DFT results

## amorphous In-Ga-Zn oxide (In:Ga:Zn = 2:1:1), In atom (bonded to 6 O; 2.92 Å from the defect) at interstitial H (charge -1; as a hydroxyl; nearest metals In at 2.5 Å, In at 2.7 Å, Zn at 2.8 Å, Zn at 2.8 Å and In at 2.9 Å)
HSE06 on r2SCAN geometries results
remark: such values missed their lab check, which had only other elements; a learned potential made the glass; the structure isn't a minimum in HSE06; metals trap two of the electrons, and in HSE06 such forms are almost never as stable as charge +1; includes a lasting rearrangement of the glass; the sign means little, as η is near 1
¹¹⁵In C_Q: 97 MHz

## the gas-phase reaction Sn(NMe2)3(OH) → Sn(NMe2)3 + OH
CCSD(T)//PBE0-D3(BJ) results
remark: not checked against measurements
bond-breaking enthalpy at 298 K: 364.4 kJ/mol

## a-Ga<sub>2</sub>O<sub>3</sub>, Ga atom (bonded to 5 O; to 4 O without the defect; 2.48 Å from the defect) at interstitial H (charge -1; as a hydroxyl; nearest metals Ga at 2.0 Å, Ga at 2.5 Å, Ga at 2.5 Å, Ga at 3.1 Å and Ga at 3.7 Å)
r2SCAN results
remark: not checked against measurements; a learned potential made the glass; metals trap two of the electrons, and in HSE06 such forms are almost never as stable as charge +1; without the cell's charged background, about 0.2 eV higher per unit of positive charge; with the core hole its sign may differ
initial-state ΔBE(Ga 1s) vs. the Ga mean in the defect-free film: 0.11 eV
Ga 1s binding energy shift in the initial-state approximation, relative to the same atom without the defect: 0.12 eV

## Si substitutional at the Mo site of freestanding single-layer 2H-MoTe<sub>2</sub>
r2SCAN+rVV10 results
remark: such values missed their lab check
(0/1−) acceptor level above the valence band: 0.70 eV
(0/1−) acceptor level below the conduction band: 0.48 eV
ε(0/-1) vs. vacuum: -4.38 eV
(1−/2−) double acceptor level above the valence band: 1.37 eV
(1−/2−) double acceptor level below the conduction band: -0.20 eV
ε(-1/-2) vs. vacuum: -3.70 eV

## the gas-phase ion-pair formation e⁻ + RuOBr3 → RuOBr2⁺ + Br⁻ + e⁻
r2SCAN-D4//ωB97X-D3(BJ) results
remark: not checked against measurements
0 K thermochemical threshold energy: 8.05 eV

## gaseous MoO2Cl2, name: dichlorodioxomolybdenum
binary-encounter-Bethe (BEB) theory on Hartree-Fock orbitals with an ωB97M-V threshold results
remark: not checked against measurements; Hartree-Fock's electronic state may differ from DFT's
total ionisation cross section σ<sub>ion</sub> for 200 eV electrons: 9.36 Å²
total ionisation cross section σ<sub>ion</sub> for 500 eV electrons: 5.70 Å²
total ionisation cross section σ<sub>ion</sub> for 1000 eV electrons: 3.51 Å²

## amorphous indium-zinc oxide (5:1 In:Zn), O atom (bonded to 2 In and 1 Zn; 2.77 Å from the defect) at an O vacancy holding one H (charge +1; as H on metal; the missing O was bonded to 1 In and 2 Zn; nearest metals In at 1.8 Å, Zn at 2.1 Å, Zn at 2.7 Å, In at 3.6 Å and In at 3.6 Å)
r2SCAN results
remark: such values missed their lab check; a learned potential made the glass
oxygen-17 quadrupolar coupling C_Q: 4.94 MHz
EFG tensor asymmetry: 0.57

## α-Si<sub>3</sub>N<sub>4</sub>, palladium replacing silicon, at the 6c position, 4 × N at ⟨d⟩ = 1.74 Å
r2SCAN with HSE06 band edges results
remark: a charge may not be stable; the carriers may be the host's own
max. stable charge state q: 2 e

## cubic GaAs, germanium replacing gallium, net charge +1 per defect, number density 1 x 10^20/cm^3, scattering by free charge carriers excluded
PBEsol (partly with r2SCAN force constants) + T-matrix and Boltzmann transport results
remark: the same calculation in r2SCAN missed its lab check on dopants that give free carriers; the defect's scattering is probably a little low
κ<sub>L</sub> (300 K, defect IFC perturbation only): 34.1 W/mK

## the gas-phase reaction AlBr2Cl → AlBrCl + Br
a collision-limit estimate on r2SCAN-D4//PBE0-D3(BJ) with Lindemann falloff results
remark: not checked against measurements
upper-limit log10 k (k in s⁻¹) at 300 °C with 100 Pa of N<sub>2</sub> as bath gas: -22.9

## gas-phase reaction BMe2(NMe2) → BMe(NMe2) + Me
a collision-limit estimate on CCSD(T)//PBE0-D3(BJ) results
remark: not checked against measurements
common logarithm of an upper bound on the high-pressure-limit rate constant in s⁻¹ at 200 °C: -27.8
common logarithm of an upper bound on the high-pressure-limit rate constant in s⁻¹ at 300 °C: -19.7
common logarithm of an upper bound on the high-pressure-limit rate constant in s⁻¹ at 400 °C: -14.0

## bare RuAl(110) surface, Zn atom (bonded to 2 C, and to 2 Al and 2 Ru of the surface) of intact adsorbed ZnEt2, at a coverage of 1.00/nm²
RPBE ΔSCF on r2SCAN+rVV10 geometries results
remark: not checked against measurements; at best metastable, as a reacted form is lower
core-level Zn 2p3/2 binding-energy shift (relative to Zn bonded to 2 C in gaseous ZnEt2, after adding the adsorbate-free surface's work function): -2.25 eV

## Si<sub>3</sub>N<sub>4</sub> on polar-face Al<sub>0.25</sub>Ga<sub>0.75</sub>N, model's 19 Al atoms bonded to four N in the Al0.25Ga0.75N in a stack
PBEsol on HSE06 geometries results
remark: atoms' shifts narrowly missed their lab check; one small model of the interface; the frozen core made Al's shifts 12% off in test molecules
mean initial-state ΔBE(Al 2p) relative to the Al<sub>0.25</sub>Ga<sub>0.75</sub>N interior average: 0.02 eV
min. initial-state Al 2p CLS (vs. Al<sub>0.25</sub>Ga<sub>0.75</sub>N interior average): -0.28 eV
maximum initial-state Al 2p binding energy shift relative to the average line inside the Al<sub>0.25</sub>Ga<sub>0.75</sub>N: 0.57 eV

## Kr–Rb pair (neutral atoms, isolated), b = 0 trajectory on the lowest electronic state found, as a function of relative translational energy
scalar-relativistic ωB97M-V results
remark: not checked against measurements
minimum approach distance at an energy of 1 eV: 2.641 angstrom
minimum approach distance at an energy of 3 eV: 2.310 angstrom
minimum approach distance at an energy of 10 eV: 1.933 angstrom
minimum approach distance at an energy of 30 eV: 1.575 angstrom
minimum approach distance at an energy of 100 eV: 1.186 angstrom
minimum approach distance at an energy of 300 eV: 0.885 angstrom

## gaseous AlMe2(iBu)
PBE0-D3(BJ) results
shortest centre–ligand Al–C bond length: 1.959 angstrom
longest Al-C bond length, centre to ligand: 1.966 angstrom
q<sub>IAO</sub> of the central Al: 1.15 e
Bader partial charge on the Al centre: 2.29 e

## the reaction Al(N(CH3)2)2Cl* → Al(N(CH3)2)2* + Cl* on Al-terminated Al3Ta(110)
r2SCAN+rVV10//rev-vdW-DF2 results
remark: this method puts whole depositions too far uphill
reaction energy with each species adsorbed separately: 0.75 eV

## wurtzite AlN with Ga on 50% of the cation sites, stress-free, one quasi-random Al24Ga24N48 cell, uniform polarization reversal through the layered hexagonal structure
LDA results
remark: not checked against measurements
switching barrier E<sub>b</sub>: 374.4 meV per formula unit
energy of the polarization-reversed state with respect to the starting state, for a fixed dopant arrangement: 0.0 meV per formula unit

## a-HfO<sub>2</sub> (6.7 OH/nm²), reaction Hf(NMe2)4 → HfC8H24N4(H)* (in which the surface's O-H bond parts, with what it took from the surface in brackets; Hf(NMe2)4 = tetrakis(dimethylamido)hafnium) at a full inhibitor layer of iodoethane (bound by EtI → C2H5* + I*; 1.7 per nm²), 1.19 nm² supercell
r2SCAN+rVV10 results
remark: not checked against measurements; from a constrained structure, not a true saddle; one patch of a glass that a learned potential made; other bonds change too
ΔE‡ relative to the separated reactants: -1.04 eV
E<sub>TS</sub>(inhibited) − E<sub>TS</sub>(uninhibited), each at its best site: 1.42 eV

## Pd (Fm-3m), coherent twin interface on the (111) plane, 3% compressive strain normal to the plane, including the work done against the constant normal stress
PBEsol on r2SCAN geometries results
remark: not checked against measurements
fault energy per unit area: 99.4 mJ/m²

## Si(100) (2×1) reconstructed surface with every dimer atom capped by one H, acetic acid adsorbed, 1.18 nm² supercell
transition-state theory on ωB97M-V//r2SCAN+rVV10 results
remark: not checked against measurements
decadic logarithm of the molecular desorption rate constant in s⁻¹ at 150 °C: 12.0
decadic logarithm of the molecular desorption rate constant in s⁻¹ at 250 °C: 12.7

## wurtzite GaN alloyed with Li and Si at 4.17% and 8.33% of the cation sites, respectively, zero stress, one Ga<sub>42</sub>Si<sub>4</sub>Li<sub>2</sub>N<sub>48</sub> special quasirandom structure (SQS)
r2SCAN results
remark: not checked against measurements
longitudinal sound velocity v<sub>33</sub>^D: 8.28 km/s

## polar o-ZrO<sub>2</sub> co-doped on the cation sublattice with Lu (12.5%) and Ta (12.5%), at zero stress, single quasirandom Zr<sub>24</sub>Lu<sub>4</sub>Ta<sub>4</sub>O<sub>64</sub> supercell without domain walls, tensor axes: 1 long axis, 3 along P (P = 0 in fluorite)
r2SCAN+rVV10 results
remark: not checked against measurements
stiffness matrix element C44: 86 GPa
stiffness matrix element C55: 86 GPa
stiffness matrix element C66: 124 GPa

## amorphous InGaZnO4 (cooled at 3 K/ps), O atom (bonded to 1 In and 3 Ga; 3.65 Å from the defect) at an O vacancy holding one H (charge +1; as H on metal; the missing O was bonded to 3 In and 1 Zn; nearest metals In at 2.1 Å, In at 2.1 Å, In at 2.5 Å, Zn at 2.7 Å and Ga at 3.1 Å)
LAK on r2SCAN geometries results
remark: such values missed their lab check; a learned potential made the glass
oxygen-17 quadrupolar coupling C_Q: -2.54 MHz

## amorphous In-Ga oxide (In:Ga = 1:2), Ga atom (neighbours O at 1.79, 1.88 and 1.89 Å; nearest metal Ga at 2.73 Å; 2.04 Å from the defect) with the most spin in its sphere at an O vacancy (charge +1; the missing O was bonded to 3 Ga; nearest metals Ga at 1.8 Å, Ga at 2.0 Å, Ga at 2.2 Å, In at 3.3 Å and Ga at 3.4 Å)
HSE06 on r2SCAN geometries results
remark: a learned potential made the glass; this form is never the stable one in HSE06
s contribution to the local spin moment in the PAW sphere: 0.086 electrons
p-projected spin density integrated over the atomic PAW sphere: 0.101 electrons
l = 2 spin population in the atom's PAW augmentation sphere: 0.009 electrons